Rb vacancy hopping in cubic perovskite RbHgF3 [Pm-3m, cubic] (ion charge: 1, path: the easiest) was studied in HSE06 on a learned potential's paths, where its migration energy barrier equals 0.95 eV.